First-principles data

Compound & Space group & lab value & Theory & Remark & Theoretical band gap E$_g$ [eV] \\
\hline
orthorhombic NaPtAuO$_4$ & Imma & - & HSE06 hybrid DFT & - & 0.77 \\
tetragonal Sr$_3$Ag$_2$Fe$_2$O$_5$Se$_2$ & I4/mmm & - & HSE06 hybrid DFT & - & 2.19 \\
monoclinic KAg$_2$GaF$_6$ & P2$_1$/c & - & HSE06 hybrid DFT & - & 3.99 \\
trigonal ZnMnF$_6$ & P$\bar{3}$1c & - & HSE06 hybrid DFT & - & 4.80 \\
LiGdOS & P4/nmm & - & HSE06 hybrid DFT & - & 4.04 \\
cubic WO$_3$ (tungsten(VI) oxide) & Im$\bar{3}$ & WO3 (phase not stated): band gap = 2.8 eV (indirect, approximate) & HSE06 hybrid DFT & - & 2.07 \\
monoclinic La$_4$Ru$_2$Ag$_5$ & P2/m & - & r2SCAN meta-GGA & - & 0.00 \\
monoclinic BaSrSiSe$_4$ & P2$_1$/m & - & r²SCAN+rVV10 & - & 2.69 \\
Ti3Cr8Al & R3m & - & r2SCAN meta-GGA & - & 0.00 \\
monoclinic Ba$_3$AgSi$_2$O$_8$ & C2/m & - & HSE06 hybrid DFT & - & 1.54 \\
rhombohedral Ga$_3$Cm(BO$_3$)$_4$ & R32 & - & HSE06 hybrid DFT & - & 6.39 \\
RbOsCl6 & R-3m & - & HSE06 hybrid DFT & - & 2.19 \\
NaPr2RuO6 & P21/c & - & HSE06 hybrid DFT & 4f levels left out & 2.77 \\
trigonal FrIn$_3$Cl$_8$ & P$\bar{3}$m1 & - & r²SCAN+rVV10 & - & 2.88 \\
monoclinic CuAg$_8$Zn$_2$ & C2/m & - & r2SCAN meta-GGA & - & 0.00 \\
rhombohedral TiTeS & R$\bar{3}$m & - & HSE06 hybrid DFT & - & 0.00 \\
monoclinic CrI$_2$·2H$_2$O & C2/m & - & r²SCAN+U+rVV10 & - & 1.18 \\
monoclinic RbBa(CO$_3$)$_2$ & C2/c & - & HSE06 hybrid DFT & - & 0.00 \\
PbCeAg2Cl8 & P2/m & - & HSE06 hybrid DFT & - & 1.15 \\
cubic Cs$_2$KInH$_6$ & Fm$\bar{3}$m & - & HSE06 hybrid DFT & - & 3.00 \\
tetragonal CsRb$_2$PdF$_5$ & P4/mbm & - & r2SCAN meta-GGA & - & 2.79 \\
orthorhombic Sc$_6$Ni$_5$Pt & Cmmm & - & r2SCAN meta-GGA & - & 0.00 \\
monoclinic IrPS & P2$_1$/c & - & HSE06 hybrid DFT & - & 2.12 \\
monoclinic Na$_3$FeB$_4$O$_9$ & P2$_1$/m & - & HSE06 hybrid DFT & - & 4.53 \\
monoclinic C$_8$H$_5$F & P2$_1$ & - & HSE06 hybrid DFT & - & 4.42 \\
Rb2AgGdCl6 & Fm-3m & - & HSE06 hybrid DFT & - & 4.99 \\
kukharenkoite Ba$_2$Ce(CO$_3$)$_3$F & - & - & HSE06 hybrid DFT & - & 4.75 \\
cubic Rb$_3$TeF & Pm$\bar{3}$m & - & r²SCAN+rVV10 & - & 2.85 \\
rhombohedral K$_3$Er$_3$NpS$_8$ & R$\bar{3}$m & - & r²SCAN+rVV10 & 4f levels left out & 1.51 \\
TiPd2Au2 & P21/m & - & r2SCAN meta-GGA & - & 0.00 \\
monoclinic MnZr$_2$TaO$_8$ & C2/m & - & r²SCAN+U & - & 1.36 \\
Bi$_3$CeRb$_3$S$_8$ & R$\bar{3}$m, rhombohedral & - & HSE06 hybrid DFT & - & 2.16 \\